compound; symmetry; case; theory; remark; formation energy E_f [eV]
Si7C; I-42m; neutral Si vacancy (site 2 of 3), 32-atom cell, Si-rich; GGA-PBEsol; -; 3.27
GaSF; -; neutral S vacancy in a sheet, 48-atom cell, from the pure elements; r²SCAN; -; 3.52
TiVZn6; P-6m2; neutral zinc vacancy (site 2 of 2), 24-atom cell, chemical potentials of the pure elements; HSE; doubtful: it includes the strain energy of another functional's geometry; -0.56
Ga2Sc5Te; Fmmm; neutral scandium vacancy (12-fold site), 32-atom cell, chemical potentials of the pure elements; r²SCAN; -; 1.65
HfNbZn8Zr2; Cm; neutral zirconium vacancy (next to 1 Hf, 12 Zn and 3 Zr), 36-atom cell, chemical potentials of the pure elements; MACE-MPA-0 (machine-learned potential); -; 2.09
RbFeSe2; C2/c; neutral Fe vacancy, 32-atom cell, from the pure elements; r²SCAN; -; 3.33
ZnBr2; -; neutral Br vacancy in a sheet, 36-atom cell, Zn-rich; r2SCAN+D3(BJ)-ATM; doubtful: it includes the strain energy of another functional's geometry; 2.86
ordered Ge0.5Si4.5C; Pmm2; neutral silicon vacancy (site 9 of 9), 48-atom cell, chemical potentials of the pure elements; HSE; doubtful: it includes the strain energy of another functional's geometry; 1.57
TaWS3Se; Pm; neutral H interstitial, 24-atom cell, from the pure elements; rVV10; -; -0.17
LaIr3Pt2; P6/mmm; neutral La vacancy, 36-atom cell, from the pure elements; HSE; doubtful: it includes the strain energy of another functional's geometry; 7.27
NiO2Rb3; P4_12_12; neutral rubidium vacancy (4-fold site), 24-atom cell, chemical potentials of the pure elements; r²SCAN; -; 0.48
Cd6MgSe6Te; R3m; neutral magnesium on the cadmium site (site 5 of 6), 42-atom cell, chemical potentials of the pure elements; MACE-MPA-0 (machine-learned potential); -; -1.18
Cd3Hg3Se8Zn2; Cmm2; neutral zinc vacancy (site 1 of 2), 32-atom cell, chemical potentials of the pure elements; DFT-LDA; doubtful: it includes the strain energy of another functional's geometry; 3.13
Cu4Al3; R-3; neutral Cu-on-Al antisite, 28-atom cell, Al-rich; PET-OMat-S (machine-learned potential); -; 0.28
Ti8Ta2C5; P-1; neutral Ti vacancy (site 2 of 4), 30-atom cell, from the pure elements; PET-MAD-S 1.6 (machine-learned potential); doubtful; 4.90
Al2CaLaSi2; P-3m1; neutral calcium vacancy, 24-atom cell, chemical potentials of the pure elements; GAM; doubtful: it relaxed to a cell whose proportions differ from the given one's by over 8%; 2.70
C5Ti4Zr2; R-3m; neutral interstitial titanium, 33-atom cell, chemical potentials of the pure elements; DFT-LDA; doubtful: it includes the strain energy of another functional's geometry; 0.81
AlAsC2Nb4; P-6m2; neutral interstitial aluminum, 32-atom cell, chemical potentials of the pure elements; DFT-LDA; doubtful: it includes the strain energy of another functional's geometry; 0.66
Al10CuMo; P-1; neutral aluminum vacancy (next to 10 Al, 1 Cu and 1 Mo), 36-atom cell, chemical potentials of the pure elements; GGA-PBEsol; -; 0.41
Ni3Si4; P-1; neutral nickel vacancy (10-fold site), Ni-rich limit, 35-atom supercell; r²SCAN; -; 1.73
MgLa2FeO6; R-3; neutral Fe-on-Mg antisite, 40-atom cell, from the pure elements; HSE; doubtful: it includes the strain energy of another functional's geometry; 2.09
CaCuLaSSe2; Cmcm; neutral copper vacancy, 36-atom cell, chemical potentials of the pure elements; HSE; doubtful: it includes the strain energy of another functional's geometry; 1.75
InNSc2Y; P4/mmm; neutral yttrium on the scandium site, 30-atom cell, chemical potentials of the pure elements; vdW-DF3-opt2; doubtful: it includes the strain energy of another functional's geometry; 0.21
BGa2LaRu2; P4/mmm; neutral gallium on the boron site, 24-atom cell, chemical potentials of the pure elements; PET-OMAD-S (machine-learned potential); -; 1.46
CrZr2TaC4; Cmmm; neutral Cr vacancy, 32-atom cell, from the pure elements; HSE; doubtful: it includes the strain energy of another functional's geometry; 5.92
rorisite (CaFCl); P4/nmm; neutral Cl vacancy, 48-atom cell, from the pure elements; r²SCAN; -; 4.90
CrMnO6Y2; P2_1/c; neutral manganese on the yttrium site, 40-atom cell, chemical potentials of the pure elements; GGA-PBEsol; not the ground state; 5.83
AgAu3Ga4Y2; P-4m2; neutral gold vacancy (5-fold site), 30-atom cell, chemical potentials of the pure elements; PET-MAD-S 1.6 (machine-learned potential); -; 1.34
Tl2Hg3Se4; C2/c; neutral Tl vacancy, 36-atom cell, from the pure elements; PET-OMAD-S (machine-learned potential); -; 1.08
chalcopyrite Ga0.5Al0.5As; -; neutral gallium on the aluminum site, 40-atom cell, chemical potentials of the pure elements; PET-OMat-S+D3(BJ) (machine-learned potential); -; 0.24
Al5Rh6Ti; Cmmm; neutral rhodium vacancy (next to 7 Al and 1 Ti), 36-atom cell, chemical potentials of the pure elements; rev-vdW-DF2; doubtful: it includes the strain energy of another functional's geometry; 1.77
Al6Au3Co; P3m1; neutral gold vacancy (next to 8 Al and 3 Au), 40-atom cell, chemical potentials of the pure elements; MACE-MPA-0 (machine-learned potential); -; 1.48